DFT results

We ran r2SCAN+rVV10 on a freestanding Hf0.5Zr0.5O2 membrane with (011) faces and 8 cation layers, derived from the centrosymmetric Pbcn polymorph (Miller indices referred to a 4.9 × 5.7 × 5.2 Å cell, alternating Hf and Zr planes, 3 H2O adsorbed per 38 Å² cell on each surface) (remark: this method missed its lab check) and found that its specific surface energy (mean of both faces, relative to the crystal and free H2O at 0 K) is -0.1 J/m^2 and its energy of adsorption on the initially bare film, per H2O (negative when energetically favoured) is -1.642 eV.
We ran one-shot HSE06 on r2SCAN+rVV10 orbitals and geometries on an unsupported (-201) thin film of β-phase (C2/m) Ga2O3 with a thickness of 6 cation layers (indexed on a 12.2 × 3.0 × 5.8 Å cell, 2×1 supercell, 1 O per face each replaced by 2 Cl, per 45 Å² cell) (remark: not checked against measurements) and found that its specific surface energy (mean of both faces, relative to the crystal and free HCl and H2O at 0 K) is 0.3 J/m^2, its energy relative to the bulk β (C2/m) phase and free HCl and H2O at 0 K is 81.2 meV per cation, its E_sub per substitution of 2 Cl for one O on the pristine slab, using HCl and producing H2O (negative when energetically favoured) is -1.674 eV and its ΔIP vs. bare film (bulk VBM reference, mean of both surfaces) is 0.62 eV.
We ran LDA on r2SCAN+rVV10 geometries on a free-standing (001) slab of polar orthorhombic (Pca21) HfO2 with 6 cation layers ([001] polar axis, 1×2 in-plane supercell, 1 extra O²⁻ on the positive surface and 1 missing from the negative surface per 52 Å²) (remark: not checked against measurements; it may have no barrier to the lower form; only metastable) and found that its specific surface energy (mean of both faces) is 2.2 J/m^2, its E − E(bulk monoclinic P21/c) is 654.4 meV per cation and its vacuum level of the positively polarized surface relative to the negatively polarized surface is -0.49 eV.
When a freestanding (010)-oriented film of θ-phase Al2O3 (C2/m, 7 cation layers thick) (bare slab, Miller indices for a 11.8 × 2.9 × 5.6 Å cell) is calculated with r2SCAN on r2SCAN+rVV10 geometries (remark: not checked against measurements), the specific surface energy (mean of both faces) is 1.9 J/m^2 and the energy relative to the bulk α (corundum, R-3c) phase is 603.7 meV per cation.